Calculated properties

Formula, System, Method, Remark, Segregation energy from a substitutional site in bulk NiAl (negative if bound) [eV]
Ru_Al at the Σ3 (112)[1-10] STGB in CsCl-type NiAl, "on an Al site at a distance of 3.6 Å from the grain boundary plane, 1 solute atom per 0.80 nm² of boundary", DFT-r2SCAN, "not checked against measurements; a lower, rearranged form isn't counted", -0.04